First-principles data

- (001)-oriented ZrNiSi₂ surface in No. 63, 7.6 Å thick film: r²SCAN work function 4.30 eV
- (110)-oriented Zr₂NbAg surface in No. 123, 7.2 Å thick film: r²SCAN+D3(BJ) work function 4.12 eV
- Ag₂MoBr₆, point defect Ag_{Mo}× in a sheet, 36-atom supercell: HSE06 work function 6.58 eV
- InSe2, neutral Se-on-In antisite in a sheet, 24-atom cell: r²SCAN (remark: doubtful) work function 5.85 eV
- (110)-oriented Ni₂CuSb surface in No. 225, 10.4 Å thick film: HSE12s+SOC work function 4.71 eV
- (010)-oriented YAsS surface in No. 62, 9.4 Å thick film: HSE06 work function 4.72 eV
- (100)-oriented Ti₃Ru surface in No. 71, 9.2 Å thick film: optB88-vdW work function 3.05 eV
- (110)-oriented MgPtPdAl surface in No. 216, 8.7 Å thick film: optB88-vdW work function 4.29 eV
- (110)-oriented CaSc₄Ni₅ surface in No. 123, 9.0 Å thick film: PBEsol work function 3.35 eV
- (11-20)-oriented La₂YSc surface in No. 160, 7.0 Å thick film: r²SCAN+SOC work function 2.81 eV
- (11-20)-oriented Hf₄SbAsP₂ surface in No. 187, 9.3 Å thick film: r²SCAN+SOC work function 4.02 eV
- (100)-oriented La₄In₂O surface in No. 139, 12.2 Å thick film: r²SCAN work function 2.69 eV